Mg2IrPt (space group Fm-3m) was studied in r2SCAN, where its real part of the dielectric function at 633 nm equals -13 and its imaginary part of the dielectric constant at a wavelength of 633 nm equals 18.
Within r2SCAN, BaMg2Ga (space group Cmcm) is found to have a real part of the dielectric function at 633 nm of -3.2 and an imaginary part of the dielectric constant at a wavelength of 633 nm of 23.
Within r2SCAN, Pu2H3Cl (space group No. 164) is found to have a real part of the dielectric function at 633 nm of 5.9 and an imaginary part of the dielectric constant at a wavelength of 633 nm of 8.2.
LaIr2AlB (space group Cmcm) was studied in r2SCAN, where its real part of the dielectric function at 633 nm equals 1.1 and its imaginary part of the dielectric constant at a wavelength of 633 nm equals 16.
NdNi2Si2 (space group No. 139) was studied in r2SCAN, where its real part of the dielectric function at 633 nm equals -0.46 and its imaginary part of the dielectric constant at a wavelength of 633 nm equals 9.3.
Ti2CoRh (space group No. 123) was studied in r2SCAN, where its real part of the dielectric function at 633 nm equals 10 and its imaginary part of the dielectric constant at a wavelength of 633 nm equals 18.
Within r2SCAN, Hf4CoP (space group No. 124) is found to have a real part of the dielectric function at 633 nm of -0.36 and an imaginary part of the dielectric constant at a wavelength of 633 nm of 17.
LaIrIn (space group No. 12) was studied in r2SCAN, where its real part of the dielectric function at 633 nm equals 3.9 and its imaginary part of the dielectric constant at a wavelength of 633 nm equals 18.
Sr2PdAl4Si3 (space group No. 115) was studied in r2SCAN, where its real part of the dielectric function at 633 nm equals 0.96 and its imaginary part of the dielectric constant at a wavelength of 633 nm equals 18.
Y3RhIr2Al2Sn (space group No. 38) was studied in r2SCAN, where its real part of the dielectric function at 633 nm equals 2.3 and its imaginary part of the dielectric constant at a wavelength of 633 nm equals 13.
Pt2Cu3Zn4 (space group No. 12) was studied in r2SCAN, where its real part of the dielectric function at 633 nm equals -15 and its imaginary part of the dielectric constant at a wavelength of 633 nm equals 9.3.
La4Ni2Sn5 (space group No. 12) was studied in r2SCAN, where its real part of the dielectric function at 633 nm equals 2.2 and its imaginary part of the dielectric constant at a wavelength of 633 nm equals 18.